{"formula": "tetragonal ordered TiIn0.8Al0.2(110) surface", "sg": "P4/mmm", "xc": "r2SCAN", "surface energy σ [J/m2]": 1.3}
{"formula": "DyGaO3", "sg": "Pnma", "case": "(120) surface", "xc": "r2SCAN", "surface energy σ [J/m2]": 1.6}